crystal, symmetry, functional, result
SrAgAs, "P6_3/mmc, hexagonal", HSE, computed smallest valence-to-conduction band separation at the same k-point 0.36 eV
Na4BaAs2, R-3m, HSE, computed smallest valence-to-conduction band separation at the same k-point 1.27 eV
Li3CuV4O12, "C2, monoclinic", r²SCAN, density 3.44 g/cc; E_compound − E_competing phases 23 meV per atom; cohesive energy per atom 5.43 eV atom⁻¹
Co2Al, "P-3m1, trigonal", r²SCAN, net magnetic moment μ 0.96 μB/atom